{"compound": "WFe4Zn", "space_group": "F-43m", "method": "DFT (r2SCAN)", "magnetic moment at the W site [Bohr magnetons]": -0.94, "magnetic moment at the Fe site [Bohr magnetons]": 2.33, "magnetic moment at the Zn site [Bohr magnetons]": -0.07}